Task: estimate the r2SCAN+rVV10 result for C4H10N2O10Zn (space group C2/c).
Answer: root mean square displacement (RMSD) of N along the crystallographic a axis at 298 K 0.140 Å, rms displacement u_rms of N along [010] at T = 298 K 0.149 Å, root-mean-square displacement of nitrogen along the c axis at 298 K 0.163 Å, root mean square displacement (RMSD) of H along the crystallographic a axis at 298 K 0.189 Å, rms displacement u_rms of H along [010] at T = 298 K 0.206 Å and root-mean-square displacement of hydrogen along the c axis at 298 K 0.187 Å

Q: What does r2SCAN meta-GGA give for CaTa₂O₆ (space group Pnma, no. 62)?
A: The root mean square displacement (RMSD) of O along the crystallographic a axis at 298 K is 0.075 Å, the rms displacement u_rms of O along [010] at T = 298 K is 0.073 Å and the root-mean-square displacement of oxygen along the c axis at 298 K is 0.076 Å.

Task: estimate the r2SCAN+rVV10 result for RbSeH (space group P2₁/m, no. 11).
Answer: root mean square displacement (RMSD) of Rb along the crystallographic a axis at 298 K 0.200 Å, rms displacement u_rms of Rb along [010] at T = 298 K 0.190 Å, root-mean-square displacement of rubidium along the c axis at 298 K 0.188 Å, root mean square displacement (RMSD) of H along the crystallographic a axis at 298 K 0.288 Å, rms displacement u_rms of H along [010] at T = 298 K 0.337 Å and root-mean-square displacement of hydrogen along the c axis at 298 K 0.326 Å

Task: estimate the r2SCAN meta-GGA result for Hf3SnO8 (space group P2).
Answer: root mean square displacement (RMSD) of Hf along the crystallographic a axis at 298 K 0.058 Å, rms displacement u_rms of Hf along [010] at T = 298 K 0.061 Å, root-mean-square displacement of hafnium along the c axis at 298 K 0.058 Å, root mean square displacement (RMSD) of Sn along the crystallographic a axis at 298 K 0.056 Å, rms displacement u_rms of Sn along [010] at T = 298 K 0.058 Å and root-mean-square displacement of tin along the c axis at 298 K 0.055 Å

Task: estimate the r2SCAN+rVV10 result for WMoTe3Se (space group P3m1).
Answer: root-mean-square displacement of tungsten along the c axis at 298 K 0.069 Å, rms thermal displacement of W atoms normal to the c axis at 298 K 0.074 Å, root-mean-square displacement of molybdenum along the c axis at 298 K 0.068 Å, rms thermal displacement of Mo atoms normal to the c axis at 298 K 0.076 Å, root-mean-square displacement of tellurium along the c axis at 298 K 0.075 Å and rms thermal displacement of Te atoms normal to the c axis at 298 K 0.079 Å

Q: What does r2SCAN meta-GGA give for Na₂PdS₂ (space group Cmc2₁, no. 36)?
A: The root mean square displacement (RMSD) of S along the crystallographic a axis at 298 K is 0.092 Å, the rms displacement u_rms of S along [010] at T = 298 K is 0.118 Å and the root-mean-square displacement of sulfur along the c axis at 298 K is 0.108 Å.

Q: What does r2SCAN meta-GGA give for CuZrNS (space group R3̄m, no. 166)?
A: The root-mean-square displacement of copper along the c axis at 298 K is 0.122 Å, the rms thermal displacement of Cu atoms normal to the c axis at 298 K is 0.116 Å, the root-mean-square displacement of zirconium along the c axis at 298 K is 0.064 Å, the rms thermal displacement of Zr atoms normal to the c axis at 298 K is 0.061 Å, the root-mean-square displacement of nitrogen along the c axis at 298 K is 0.068 Å and the rms thermal displacement of N atoms normal to the c axis at 298 K is 0.070 Å.

Q: What does r2SCAN meta-GGA give for PdP2 (space group C2/c)?
A: The root mean square displacement (RMSD) of Pd along the crystallographic a axis at 298 K is 0.076 Å, the rms displacement u_rms of Pd along [010] at T = 298 K is 0.062 Å, the root-mean-square displacement of palladium along the c axis at 298 K is 0.060 Å, the root mean square displacement (RMSD) of P along the crystallographic a axis at 298 K is 0.076 Å, the rms displacement u_rms of P along [010] at T = 298 K is 0.064 Å and the root-mean-square displacement of phosphorus along the c axis at 298 K is 0.062 Å.